crystal; space group; method; result
indium vanadium oxide In₃VO₇; Cmcm, #63; r2SCAN meta-GGA; "elastic tensor component C11 296 GPa; elastic tensor component C12 89.8 GPa; elastic tensor component C13 134 GPa; elastic tensor component C22 202 GPa; elastic tensor component C23 112 GPa; elastic tensor component C33 445 GPa"
Sr6Ag2Ga; Fmmm; r2SCAN meta-GGA; "elastic tensor component C44 11.7 GPa; elastic tensor component C55 21.1 GPa; elastic tensor component C66 11.2 GPa"
Sc2Ru2C3; C2/m; r2SCAN meta-GGA; "elastic tensor component C11 268 GPa; elastic tensor component C12 137 GPa; elastic tensor component C13 152 GPa; elastic tensor component C22 263 GPa; elastic tensor component C23 79.2 GPa; elastic tensor component C33 399 GPa"
tetragonal manganese(II) metasilicate garnet; -; r2SCAN+U; "elastic tensor component C11 278 GPa; elastic tensor component C12 119 GPa; elastic tensor component C13 107 GPa; elastic tensor component C33 282 GPa; elastic tensor component C44 66.5 GPa; elastic tensor component C66 74.4 GPa"
barium thorium sulfide BaTh₂S₅; P2₁/c, #14; r2SCAN+rVV10; "elastic tensor component C11 133 GPa; elastic tensor component C12 52.6 GPa; elastic tensor component C13 49.2 GPa; elastic tensor component C22 121 GPa; elastic tensor component C23 42.1 GPa; elastic tensor component C33 102 GPa"
Zn₂GaO₂N; Cmc2₁, #36; r2SCAN meta-GGA; "elastic tensor component C44 54.7 GPa; elastic tensor component C55 49.2 GPa; elastic tensor component C66 54.7 GPa"
KSbP2Se6; P21; r2SCAN+rVV10; "elastic tensor component C44 16.7 GPa; elastic tensor component C55 13.0 GPa; elastic tensor component C66 10.4 GPa; elastic tensor component C15 2.0 GPa; elastic tensor component C25 -0.5 GPa; elastic tensor component C35 2.7 GPa"
ScGaAl intermetallic; Pnma, #62; r2SCAN meta-GGA; "elastic tensor component C44 63.1 GPa; elastic tensor component C55 60.6 GPa; elastic tensor component C66 72.8 GPa"
Sc₄PdAl₃ intermetallic; P4/mmm, #123; r2SCAN meta-GGA; "elastic tensor component C11 118 GPa; elastic tensor component C12 79.2 GPa; elastic tensor component C13 76.1 GPa; elastic tensor component C33 111 GPa; elastic tensor component C44 72.9 GPa; elastic tensor component C66 83.4 GPa"
MnTeO4; P21/c; r2SCAN+U; "elastic tensor component C11 205 GPa; elastic tensor component C12 97.8 GPa; elastic tensor component C13 108 GPa; elastic tensor component C22 196 GPa; elastic tensor component C23 117 GPa; elastic tensor component C33 305 GPa"
magnesium hafnium titanium nitride Mg₂HfTiN₄; P2/m, #10; r2SCAN meta-GGA; elastic tensor component C46 -28.3 GPa
CuGeSe₃; C2/m, #12; r2SCAN+rVV10; "elastic tensor component C11 55.3 GPa; elastic tensor component C12 15.2 GPa; elastic tensor component C13 13.9 GPa; elastic tensor component C22 134 GPa; elastic tensor component C23 27.0 GPa; elastic tensor component C33 44.8 GPa"
Nb2MoRh9; P4/mmm; r2SCAN meta-GGA; "elastic tensor component C11 442 GPa; elastic tensor component C12 199 GPa; elastic tensor component C13 199 GPa; elastic tensor component C33 440 GPa; elastic tensor component C44 193 GPa; elastic tensor component C66 195 GPa"
barium magnesium copper phosphide Ba₃Mg₂Cu₂P₄; P3̄m1, #164; r2SCAN meta-GGA; "elastic tensor component C11 112 GPa; elastic tensor component C12 34.3 GPa; elastic tensor component C13 31.9 GPa; elastic tensor component C33 111 GPa; elastic tensor component C44 41.8 GPa; elastic tensor component C14 3.5 GPa"
cerium cobalt carbide CeCoC₂; Cc, #9; r2SCAN meta-GGA; "elastic tensor component C11 245 GPa; elastic tensor component C12 83.5 GPa; elastic tensor component C13 91.6 GPa; elastic tensor component C22 241 GPa; elastic tensor component C23 89.4 GPa; elastic tensor component C33 370 GPa"
Sc₂Fe₂Ge₂C; C2/m, #12; r2SCAN meta-GGA; elastic tensor component C46 0.0 GPa
LiNi₂P₃O₁₀; P2₁/m, #11; r2SCAN+U; "elastic tensor component C44 42.6 GPa; elastic tensor component C55 67.8 GPa; elastic tensor component C66 74.4 GPa; elastic tensor component C15 1.4 GPa; elastic tensor component C25 18.5 GPa; elastic tensor component C35 -4.4 GPa"
strontium silver arsenide Sr₃Ag₂As₄; C2/m, #12; r2SCAN+rVV10; elastic tensor component C46 4.4 GPa
yttrium platinum germanide YPtGe₂; Immm, #71; r2SCAN meta-GGA; "elastic tensor component C11 202 GPa; elastic tensor component C12 60.2 GPa; elastic tensor component C13 98.2 GPa; elastic tensor component C22 252 GPa; elastic tensor component C23 75.2 GPa; elastic tensor component C33 184 GPa"
La2Mg17; R-3m; r2SCAN meta-GGA; "elastic tensor component C11 83.4 GPa; elastic tensor component C12 22.2 GPa; elastic tensor component C13 15.6 GPa; elastic tensor component C33 87.9 GPa; elastic tensor component C44 30.4 GPa; elastic tensor component C14 -1.6 GPa"
praseodymium platinum fluoride PrPtF₇; P2₁/c, #14; r2SCAN meta-GGA; elastic tensor component C46 -20.6 GPa
calcium silver silicide Ca₆Ag₃Si₅; Cm, #8; r2SCAN meta-GGA; "elastic tensor component C44 38.0 GPa; elastic tensor component C55 38.2 GPa; elastic tensor component C66 28.3 GPa; elastic tensor component C15 0.1 GPa; elastic tensor component C25 6.8 GPa; elastic tensor component C35 -1.7 GPa"
SrIrPdSn₂ intermetallic; P4/nmm, #129; r2SCAN meta-GGA; "elastic tensor component C11 146 GPa; elastic tensor component C12 60.3 GPa; elastic tensor component C13 75.4 GPa; elastic tensor component C33 138 GPa; elastic tensor component C44 38.3 GPa; elastic tensor component C66 47.0 GPa"
La₅AuZn₄ intermetallic; P4/mmm, #123; r2SCAN meta-GGA; "elastic tensor component C11 79.3 GPa; elastic tensor component C12 41.4 GPa; elastic tensor component C13 40.9 GPa; elastic tensor component C33 73.6 GPa; elastic tensor component C44 31.2 GPa; elastic tensor component C66 34.0 GPa"